Computed values

With HSE06+SOC, we obtain for p-type conduction in Mo3Te2Se2S2 (P3m1) a S at carrier concentration 1e+18 cm⁻³ and T = 900 K of 5 μV/K, a S at carrier concentration 1e+19 cm⁻³ and T = 900 K of 6 μV/K, a S at carrier concentration 1e+20 cm⁻³ and T = 900 K of 10 μV/K and a S at carrier concentration 1e+21 cm⁻³ and T = 900 K of 27 μV/K.